Simulation summary

## trigonal RbKCuF$_{6}$ (space group P312)
r²SCAN results
hole effective mass in the ab plane: 29 m_0
hole effective mass along the c axis: 18 m_0

## orthorhombic Ag$_{2}$CoF$_{4}$ (space group Pbca)
r²SCAN+U results
hole effective mass along the b axis: 6.4 m_0
hole effective mass along the c axis: 12 m_0
hole mass along the a-axis: 12 m_0

## triclinic LiMn(CO$_{3}$)$_{2}$ (space group P$\bar{1}$)
r²SCAN+U results
hole mass m$_{h}$ at 11° off the b-axis: 6.2 m_0
m*$_{h}$ (16° off [1$\bar{1}$1]): 13 m_0
m*$_{h}$ (11° off [10$\bar{1}$]): 37 m_0

## Cs2RbZrCl6 (space group R-3m)
r²SCAN+rVV10 results
hole effective mass in the ab plane: 8.7 m_0
hole effective mass along the c axis: 23 m_0

## tetragonal Cu$_{2}$MnO$_{4}$ (space group I4$_{1}$/amd)
r²SCAN+U results
hole effective mass in the ab plane: 14 m_0
hole effective mass along the c axis: 3.4 m_0

## rhombohedral K$_{3}$Bi$_{3}$ZrS$_{8}$ (space group R$\bar{3}$m)
r²SCAN+rVV10 results
hole effective mass in the ab plane: 0.68 m_0
hole effective mass along the c axis: 9.8 m_0

## CsRbPtTe2 (space group Imm2)
r²SCAN+rVV10 results
hole effective mass along the b axis: 0.78 m_0
hole mass along the a-axis: 0.87 m_0
hole effective mass along the c axis: 4.0 m_0

## orthorhombic Ca$_{3}$Ga$_{4}$O$_{9}$ (space group Cmm2)
r²SCAN results
hole mass along the a-axis: 2.4 m_0
hole effective mass along the c axis: 12 m_0

## RbF4 (space group P1)
r²SCAN results
m*$_{h}$ (8° off [1$\bar{1}$0]): 8.6 m_0
m*$_{h}$ (24° off [110]): 43 m_0

## RbSrErBr6 (space group P-31c)
r²SCAN+rVV10 results
hole effective mass in the ab plane: 17 m_0
hole effective mass along the c axis: 2.1 m_0

## monoclinic Sr$_{2}$BiInO$_{6}$ (space group P2$_{1}$/c)
r²SCAN results
m$_{h}$* (9° from a): 2.5 m_0
hole effective mass along the b axis: 2.7 m_0
m$_{h}$* (9° from c*): 3.2 m_0

## monoclinic K$_{6}$HBr$_{5}$ (space group C2/m)
r²SCAN+rVV10 results
hole effective mass along [101]: 23 m_0
hole effective mass along the b axis: 37 m_0
hole effective mass along [10$\bar{1}$]: 42 m_0

## NiVBr6 (space group P-31m)
r²SCAN+U+rVV10 results
hole effective mass in the ab plane: 1.6 m_0
hole effective mass along the c axis: 2.0 m_0

## tetragonal Hf$_{2}$Ni$_{2}$InBi (space group I$\bar{4}$2d)
r²SCAN results
hole effective mass in the ab plane: 0.74 m_0
hole effective mass along the c axis: 0.75 m_0

## tetragonal LiNiFeF$_{6}$ (space group P4$_{2}$nm)
r²SCAN+U results
hole effective mass in the ab plane: 26 m_0
hole effective mass along the c axis: 30 m_0

## orthorhombic sodium sulfocyanate (space group Pnma)
r²SCAN results
hole effective mass along the b axis: 0.82 m_0
hole effective mass along the c axis: 6.5 m_0
hole mass along the a-axis: 11 m_0

## trigonal Cs$_{3}$LaNb$_{2}$O$_{8}$ (space group P$\bar{3}$m1)
r²SCAN results
hole effective mass in the ab plane: 7.2 m_0
hole effective mass along the c axis: 4.0 m_0

## LiNbAs2O6 (space group C2)
r²SCAN results
m$_{h}$* (15° from a): 3.5 m_0
m$_{h}$* (15° from c*): 3.7 m_0
hole effective mass along the b axis: 8.1 m_0

## CsTlBr3 (space group R-3)
r²SCAN+rVV10 results
hole effective mass in the ab plane: 0.62 m_0
hole effective mass along the c axis: 0.77 m_0

## orthorhombic LiMn(HPO$_{4}$)$_{2}$ (space group P2$_{1}$2$_{1}$2)
r²SCAN+U results
hole effective mass along the b axis: 1.7 m_0
hole mass along the a-axis: 1.8 m_0
hole effective mass along the c axis: 3.8 m_0

## triclinic C$_{14}$H$_{40}$Si$_{6}$ (space group P$\bar{1}$)
r²SCAN+rVV10 results
m*$_{h}$ (5° off [11$\bar{1}$]): 2.4 m_0
m*$_{h}$ (7° off [111]): 4.5 m_0

## monoclinic Sr$_{2}$RhTeO$_{6}$ (space group C2/m)
r²SCAN results
hole effective mass at 2° from the c axis: 3.3 m_0
hole effective mass along the b axis: 4.0 m_0
hole effective mass m$_{h}$* at 2° from the (100) normal: 5.8 m_0

## NaBaAlF6 (space group Pna21)
r²SCAN results
hole effective mass along the b axis: 19 m_0

## monoclinic Na$_{2}$AgU$_{2}$Se$_{6}$ (space group C2/m)
r²SCAN+rVV10 results
hole effective mass along the b axis: 0.54 m_0
hole mass along the a-axis: 3.7 m_0